Simulation summary

With DFT (LDA), we obtain for Cu-site Re (ReCu) in Au3Cu intermetallic (Pm-3m) (1 in 8) a density of states within about 0.4 eV of the Fermi level of 0.463 states/eV per atom.

Calculations on a neutral C interstitial (C_{i}) in Y3PtGa3Sn2 intermetallic (P31m) (27-atom cell) with DFT-PBEsol yield a density of states within about 0.4 eV of the Fermi level of 0.416 states/eV per atom.

With DFT (r2SCAN), we obtain for a neutral Zn vacancy (VZn) (12-fold site) in ScCu2Zn10 intermetallic (P-1) (26-atom cell) a density of states within about 0.4 eV of the Fermi level of 0.366 states/eV per atom.

With DFT (r2SCAN), we obtain for Mo-site Nb (NbMo) (site 1 of 4) in molybdenum ruthenium nitride Mo3RuN4 (P-6m2) (5.56% Nb) (remark: doubtful: the cells may differ in a second way, such as a distortion that only some of them made, so their differences needn't come from the stated change) a density of states within about 0.4 eV of the Fermi level of 0.521 states/eV per atom.

Calculations on the titanium vanadium silicide Ti7VSi8 (Pmmm) with hybrid DFT (HSE06) yield a density of states within about 0.4 eV of the Fermi level of 0.448 states/eV per atom.

Calculations on the vanadium manganese gallium carbide VMnGaC (P-3m1) with HISS yield a density of states within about 0.4 eV of the Fermi level of 0.242 states/eV per atom, a spin polarisation near the Fermi level of 8.19 % and a largest spin moment on one atom of 3.043 μB.

With DFT-PBEsol, we obtain for rhombohedral perovskite LaCuO3 a density of states within about 0.4 eV of the Fermi level of 0.258 states/eV per atom.

Calculations on HfRhSi (Pnma) with rSCAN yield a density of states within about 0.4 eV of the Fermi level of 0.582 states/eV per atom.